Simulation summary

a-Y₃₅.₃Hf₃.₉O₆₀.₈ was studied in r2SCAN meta-GGA (remark: a learned potential made the glass), where its zero-frequency dielectric constant equals 18.6.